Relaxed structures from a DFT study of NbAl3 (I4/mmm); D022 structure, in tension along [101]

They can include metastable forms, forms that only their symmetry keeps from distorting, and reference structures, such as a clean host or a free molecule. Many lattices were held, and may come from another functional.

The crystal (NbAl3), relaxed in r2SCAN with its tensile strain held at 1% and its other strains free:
{"group": "C2/m", "cell": {"a": 9.421, "b": 3.825, "c": 3.836, "beta": 113.52}, "sites": [["Al", "2d", 0, 0.5, 0.5], ["Al", "4i", 0.25, 0.5, 0.2496], ["Nb", "2a", 0, 0, 0]]}

The crystal (NbAl3), relaxed in r2SCAN with its tensile strain held at 2.5% and its other strains free:
{"group": "C2/m", "cell": {"a": 9.468, "b": 3.814, "c": 3.844, "beta": 112.67}, "sites": [["Al", "2d", 0, 0.5, 0.5], ["Al", "4i", 0.2499, 0.5, 0.2489], ["Nb", "2a", 0, 0, 0]]}

The crystal (NbAl3), relaxed in r2SCAN with its tensile strain held at 5% and its other strains free:
{"group": "C2/m", "cell": {"a": 9.539, "b": 3.796, "c": 3.861, "beta": 111.26}, "sites": [["Al", "2d", 0, 0.5, 0.5], ["Al", "4i", 0.2496, 0.5, 0.2473], ["Nb", "2a", 0, 0, 0]]}

The crystal (NbAl3), relaxed in r2SCAN with its tensile strain held at 7.5% and its other strains free:
{"group": "C2/m", "cell": {"a": 9.604, "b": 3.775, "c": 3.885, "beta": 109.87}, "sites": [["Al", "2d", 0, 0.5, 0.5], ["Al", "4i", 0.2492, 0.5, 0.2455], ["Nb", "2a", 0, 0, 0]]}

The crystal (NbAl3), relaxed in r2SCAN with its tensile strain held at 10% and its other strains free:
{"group": "C2/m", "cell": {"a": 9.659, "b": 3.753, "c": 3.914, "beta": 108.46}, "sites": [["Al", "2d", 0, 0.5, 0.5], ["Al", "4i", 0.2486, 0.5, 0.2433], ["Nb", "2a", 0, 0, 0]]}

The crystal (NbAl3), relaxed in r2SCAN with its tensile strain held at 12.5% and its other strains free:
{"group": "C2/m", "cell": {"a": 9.709, "b": 3.727, "c": 3.949, "beta": 107.08}, "sites": [["Al", "2d", 0, 0.5, 0.5], ["Al", "4i", 0.2476, 0.5, 0.2408], ["Nb", "2a", 0, 0, 0]]}

The crystal (NbAl3), relaxed in r2SCAN with its tensile strain held at 15% and its other strains free:
{"group": "C2/m", "cell": {"a": 9.743, "b": 3.694, "c": 3.988, "beta": 105.65}, "sites": [["Al", "2d", 0, 0.5, 0.5], ["Al", "4i", 0.2466, 0.5, 0.2386], ["Nb", "2a", 0, 0, 0]]}

The crystal (NbAl3), relaxed in r2SCAN with its tensile strain held at 20% and its other strains free:
{"group": "C2/m", "cell": {"a": 9.777, "b": 3.567, "c": 4.141, "beta": 103.29}, "sites": [["Al", "2d", 0, 0.5, 0.5], ["Al", "4i", 0.2446, 0.5, 0.2347], ["Nb", "2a", 0, 0, 0]]}

The crystal (NbAl3), relaxed in r2SCAN with its tensile strain held at 17.5% and its other strains free:
{"group": "C2/m", "cell": {"a": 9.768, "b": 3.64, "c": 4.054, "beta": 104.42}, "sites": [["Al", "2d", 0, 0.5, 0.5], ["Al", "4i", 0.2458, 0.5, 0.2366], ["Nb", "2a", 0, 0, 0]]}

The crystal (NbAl3), relaxed in PBEsol with its tensile strain held at 1% and its other strains free:
{"group": "C2/m", "cell": {"a": 9.417, "b": 3.818, "c": 3.829, "beta": 113.48}, "sites": [["Al", "2d", 0, 0.5, 0.5], ["Al", "4i", 0.25, 0.5, 0.2496], ["Nb", "2a", 0, 0, 0]]}

The crystal (NbAl3), relaxed in PBEsol with its tensile strain held at 2.5% and its other strains free:
{"group": "C2/m", "cell": {"a": 9.462, "b": 3.807, "c": 3.837, "beta": 112.62}, "sites": [["Al", "2d", 0, 0.5, 0.5], ["Al", "4i", 0.2498, 0.5, 0.2488], ["Nb", "2a", 0, 0, 0]]}

The crystal (NbAl3), relaxed in PBEsol with its tensile strain held at 5% and its other strains free:
{"group": "C2/m", "cell": {"a": 9.53, "b": 3.787, "c": 3.855, "beta": 111.2}, "sites": [["Al", "2d", 0, 0.5, 0.5], ["Al", "4i", 0.2495, 0.5, 0.2471], ["Nb", "2a", 0, 0, 0]]}

The crystal (NbAl3), relaxed in PBEsol with its tensile strain held at 7.5% and its other strains free:
{"group": "C2/m", "cell": {"a": 9.591, "b": 3.766, "c": 3.88, "beta": 109.79}, "sites": [["Al", "2d", 0, 0.5, 0.5], ["Al", "4i", 0.249, 0.5, 0.245], ["Nb", "2a", 0, 0, 0]]}

The crystal (NbAl3), relaxed in PBEsol with its tensile strain held at 10% and its other strains free:
{"group": "C2/m", "cell": {"a": 9.643, "b": 3.742, "c": 3.91, "beta": 108.38}, "sites": [["Al", "2d", 0, 0.5, 0.5], ["Al", "4i", 0.2482, 0.5, 0.2427], ["Nb", "2a", 0, 0, 0]]}

The crystal (NbAl3), relaxed in PBEsol with its tensile strain held at 12.5% and its other strains free:
{"group": "C2/m", "cell": {"a": 9.685, "b": 3.714, "c": 3.948, "beta": 106.97}, "sites": [["Al", "2d", 0, 0.5, 0.5], ["Al", "4i", 0.2471, 0.5, 0.24], ["Nb", "2a", 0, 0, 0]]}

The crystal (NbAl3), relaxed in PBEsol with its tensile strain held at 15% and its other strains free:
{"group": "C2/m", "cell": {"a": 9.718, "b": 3.675, "c": 3.992, "beta": 105.58}, "sites": [["Al", "2d", 0, 0.5, 0.5], ["Al", "4i", 0.2458, 0.5, 0.2374], ["Nb", "2a", 0, 0, 0]]}

The crystal (NbAl3), relaxed in PBEsol with its tensile strain held at 20% and its other strains free:
{"group": "C2/m", "cell": {"a": 9.735, "b": 3.525, "c": 4.171, "beta": 103.35}, "sites": [["Al", "2d", 0, 0.5, 0.5], ["Al", "4i", 0.2432, 0.5, 0.2329], ["Nb", "2a", 0, 0, 0]]}

The crystal (NbAl3), relaxed in PBEsol with its tensile strain held at 18.75% and its other strains free:
{"group": "C2/m", "cell": {"a": 9.729, "b": 3.574, "c": 4.118, "beta": 103.81}, "sites": [["Al", "2d", 0, 0.5, 0.5], ["Al", "4i", 0.2437, 0.5, 0.2336], ["Nb", "2a", 0, 0, 0]]}

The crystal (NbAl3), relaxed in PBEsol with its tensile strain held at 17.5% and its other strains free:
{"group": "C2/m", "cell": {"a": 9.73, "b": 3.612, "c": 4.071, "beta": 104.38}, "sites": [["Al", "2d", 0, 0.5, 0.5], ["Al", "4i", 0.2445, 0.5, 0.2349], ["Nb", "2a", 0, 0, 0]]}

The crystal (NbAl3), relaxed in PBEsol with its tensile strain held at 16.5% and its other strains free:
{"group": "C2/m", "cell": {"a": 9.726, "b": 3.64, "c": 4.038, "beta": 104.85}, "sites": [["Al", "2d", 0, 0.5, 0.5], ["Al", "4i", 0.2451, 0.5, 0.2359], ["Nb", "2a", 0, 0, 0]]}

The crystal (NbAl3), relaxed in RPBE with its tensile strain held at 1% and its other strains free:
{"group": "C2/m", "cell": {"a": 9.536, "b": 3.867, "c": 3.878, "beta": 113.48}, "sites": [["Al", "2d", 0, 0.5, 0.5], ["Al", "4i", 0.25, 0.5, 0.2496], ["Nb", "2a", 0, 0, 0]]}

The crystal (NbAl3), relaxed in RPBE with its tensile strain held at 2.5% and its other strains free:
{"group": "C2/m", "cell": {"a": 9.581, "b": 3.857, "c": 3.886, "beta": 112.62}, "sites": [["Al", "2d", 0, 0.5, 0.5], ["Al", "4i", 0.2498, 0.5, 0.2487], ["Nb", "2a", 0, 0, 0]]}

The crystal (NbAl3), relaxed in RPBE with its tensile strain held at 5% and its other strains free:
{"group": "C2/m", "cell": {"a": 9.65, "b": 3.838, "c": 3.904, "beta": 111.2}, "sites": [["Al", "2d", 0, 0.5, 0.5], ["Al", "4i", 0.2495, 0.5, 0.247], ["Nb", "2a", 0, 0, 0]]}

The crystal (NbAl3), relaxed in RPBE with its tensile strain held at 7.5% and its other strains free:
{"group": "C2/m", "cell": {"a": 9.713, "b": 3.817, "c": 3.93, "beta": 109.79}, "sites": [["Al", "2d", 0, 0.5, 0.5], ["Al", "4i", 0.2491, 0.5, 0.2449], ["Nb", "2a", 0, 0, 0]]}

The crystal (NbAl3), relaxed in RPBE with its tensile strain held at 10% and its other strains free:
{"group": "C2/m", "cell": {"a": 9.762, "b": 3.794, "c": 3.96, "beta": 108.36}, "sites": [["Al", "2d", 0, 0.5, 0.5], ["Al", "4i", 0.2483, 0.5, 0.2425], ["Nb", "2a", 0, 0, 0]]}

The crystal (NbAl3), relaxed in RPBE with its tensile strain held at 12.5% and its other strains free:
{"group": "C2/m", "cell": {"a": 9.805, "b": 3.766, "c": 3.998, "beta": 106.95}, "sites": [["Al", "2d", 0, 0.5, 0.5], ["Al", "4i", 0.2472, 0.5, 0.2398], ["Nb", "2a", 0, 0, 0]]}

The crystal (NbAl3), relaxed in RPBE with its tensile strain held at 15% and its other strains free:
{"group": "C2/m", "cell": {"a": 9.838, "b": 3.73, "c": 4.042, "beta": 105.56}, "sites": [["Al", "2d", 0, 0.5, 0.5], ["Al", "4i", 0.246, 0.5, 0.2371], ["Nb", "2a", 0, 0, 0]]}

The crystal (NbAl3), relaxed in RPBE with its tensile strain held at 20% and its other strains free:
{"group": "C2/m", "cell": {"a": 9.856, "b": 3.589, "c": 4.214, "beta": 103.25}, "sites": [["Al", "2d", 0, 0.5, 0.5], ["Al", "4i", 0.2435, 0.5, 0.2324], ["Nb", "2a", 0, 0, 0]]}

The crystal (NbAl3), relaxed in RPBE with its tensile strain held at 18.75% and its other strains free:
{"group": "C2/m", "cell": {"a": 9.847, "b": 3.631, "c": 4.168, "beta": 103.75}, "sites": [["Al", "2d", 0, 0.5, 0.5], ["Al", "4i", 0.244, 0.5, 0.2331], ["Nb", "2a", 0, 0, 0]]}

The crystal (NbAl3), relaxed in RPBE with its tensile strain held at 17.5% and its other strains free:
{"group": "C2/m", "cell": {"a": 9.85, "b": 3.669, "c": 4.12, "beta": 104.33}, "sites": [["Al", "2d", 0, 0.5, 0.5], ["Al", "4i", 0.2448, 0.5, 0.2345], ["Nb", "2a", 0, 0, 0]]}

The crystal (NbAl3), relaxed in RPBE with its tensile strain held at 16.54% and its other strains free:
{"group": "C2/m", "cell": {"a": 9.846, "b": 3.695, "c": 4.088, "beta": 104.79}, "sites": [["Al", "2d", 0, 0.5, 0.5], ["Al", "4i", 0.2453, 0.5, 0.2355], ["Nb", "2a", 0, 0, 0]]}
